Computed values

When the reaction NH3* → NH2* + H* on Mo(110) is calculated with harmonic transition-state theory on RPBE//rev-vdW-DF2, the log10 of the forward rate constant in s⁻¹ (200 °C) is 4.1, the log10 of the forward rate constant in s⁻¹ (300 °C) is 5.5, the log10 of the forward rate constant in s⁻¹ (400 °C) is 6.5, the log10 of the backward rate constant in s⁻¹ (300 °C, per site at unit coverages) is -0.4 and the log10 of the reaction probability per collision from the gas (300 °C) is -4.7. We ran harmonic transition-state theory on optB88-vdW//rev-vdW-DF2 on the reaction Ir(Me-amd)* → Ir(CH3NC(CH3)NCH2)* + H* on Al/Ir-terminated IrAl(110) (Me-amd: N,N'-dimethylacetamidinate) (remark: the same calculation in rev-vdW-DF2 missed its lab check on barriers) and found that its log10 of the forward rate constant in s⁻¹ (200 °C) is 7.8, its log10 of the forward rate constant in s⁻¹ (300 °C) is 8.4, its log10 of the forward rate constant in s⁻¹ (400 °C) is 8.9 and its log10 of the backward rate constant in s⁻¹ (300 °C, per site at unit coverages) is 7.4.